Computed values

When an O vacancy close to an interface in the HfO2:La/SiO2/Si(001) stack (4.8 Å into the amorphous HfO2 from interface 2, the first interface of SiO2 with HfO2, total charge 0, reaction: the O vacancy + H2 → 2 H on its cations) is calculated with HSE06 + transition-state theory with a kT/h prefactor (remark: one path at one site in one model; not checked against measurements), the log10 of the ZPE-corrected reverse rate constant in s⁻¹ at 125 °C is -16.7 and the log10 of the ZPE-corrected reverse rate constant in s⁻¹ at 400 °C is -4.4.